Formula  System  Theory  Remark  Surface-modification-induced change in vacuum level relative to the electrostatic potential at the slab center [eV]
initially bare a-InGaZnO$_4$ with 12.0 HCl adsorbed per nm²  1.16 nm² cell  RPBE//r2SCAN+rVV10  a rebuilt layer, which a real surface needn't reach; one patch of a glass that a learned potential made  0.51
hydroxyl-terminated m-HfO$_2$ ($\bar{1}$11), 2.3 terminal plus 2.3 bridging OH per nm², at a HCl coverage of 6.1 per nm²  1.31 nm² cell  rev-vdW-DF2//r2SCAN+rVV10  -  1.19
pristine AlN(10$\bar{1}$0) after adsorption of 4.3 HBr/nm²  0.93 nm² cell  RPBE//r2SCAN+rVV10  -  1.53
H-terminated Si(110) (one H per top Si atom) with 3.2 HF per nm² adsorbed  1.25 nm² cell  HSE06//r2SCAN+rVV10  a rebuilt layer, which a real surface needn't reach; r2SCAN+rVV10 missed its lab check on level shifts  0.42
HF/m-ZrO$_2$($\bar{1}$11) at a coverage of 10.5 HF per nm², starting from the clean surface  1.33 nm² cell  r2SCAN+rVV10  a rebuilt layer, which a real surface needn't reach  0.18
HCl-covered Ge(100), 4.7 molecules/nm² adsorbed on the clean p(2×2) buckled-dimer reconstruction  1.28 nm² cell  HSE06//r2SCAN+rVV10  a rebuilt layer, which a real surface needn't reach; r2SCAN+rVV10 missed its lab check on level shifts  1.11
monolayer MoS$_2$ with 11.5 S per nm² replaced by F  1.40 nm² cell  RPBE//r2SCAN+rVV10  -  -0.49
initially bare α-quartz SiO2(0001), closed by siloxane bridges, after adsorbing 1.4 HBr per nm²  1.44 nm² cell  rev-vdW-DF2//r2SCAN+rVV10  a rebuilt layer, which a real surface needn't reach  -0.30
surface formed by adsorbing HCl on bare rutile TiO$_2$(110) at an areal density of 5.2 nm⁻²  1.15 nm² cell  r2SCAN+rVV10  a rebuilt layer, which a real surface needn't reach; sensitive to the slab's thickness  0.47
GaN(10$\bar{1}$0), bare before modification, with each of 3.0 N per nm² replaced by 3 Cl  0.99 nm² cell  RPBE//r2SCAN+rVV10  a rebuilt layer, which a real surface needn't reach  1.05
β-Si$_3$N$_4$(0001) surface with initial F and NH coverages of 6.0 and 6.0 nm⁻², respectively, after uptake of 5.3 HF per nm²  1.50 nm² cell  HSE06//r2SCAN+rVV10  a rebuilt layer, which a real surface needn't reach  -0.20
4H-SiC(0001), with one H on each top Si atom, after adsorbing 6.1 H per nm²  0.98 nm² cell  RPBE//r2SCAN+rVV10  a rebuilt layer, which a real surface needn't reach; on the hexagonally stacked one of this polytype's two terraces; r2SCAN+rVV10 missed its lab check on level shifts  -0.25
hydroxylated rutile SnO2(110), with 4.7 terminal OH and 4.7 bridging OH per nm², after adsorbing 3.1 HCl per nm²  1.29 nm² cell  HSE06//r2SCAN+rVV10  sensitive to the slab's thickness  0.50
hydroxylated bixbyite In2O3(111), with 3.4 bridging OH per nm², after adsorbing 0.6 HF per nm²  1.78 nm² cell  RPBE//r2SCAN+rVV10  -  0.37
HCl/wz-ZnO(10$\bar{1}$0) adsorption system (4.5 molecules nm⁻², initially bare surface)  1.34 nm² cell  HSE06//r2SCAN+rVV10  -  1.30
Si0.5Ge0.5(100), with OH on each dimer's Si and H on its Ge, on alternate sides of the row, after replacing 2.4 OH per nm² by Cl  1.23 nm² cell  RPBE//r2SCAN+rVV10  one random arrangement of the alloy; r2SCAN+rVV10 missed its lab check on level shifts  0.68
OH-bearing a-Al$_2$O$_3$ + 1.8 HCl(ads)/nm² in a rearranged geometry  1.11 nm² cell  rev-vdW-DF2//r2SCAN+rVV10  a rebuilt layer, which a real surface needn't reach; one patch of a glass that a learned potential made  0.68
Cl-substituted hydroxylated β-Ga$_2$O$_3$(010) (11.6 OH/nm² replaced, out of 5.8 terminal and 5.8 bridging OH/nm²)  1.37 nm² cell  r2SCAN+rVV10  a rebuilt layer, which a real surface needn't reach  1.56
a rearranged form of hydroxylated hexagonal La2O3(0001), with OH, after replacing 7.5 OH per nm² by Br  1.20 nm² cell  RPBE//r2SCAN+rVV10  a rebuilt layer, which a real surface needn't reach  1.59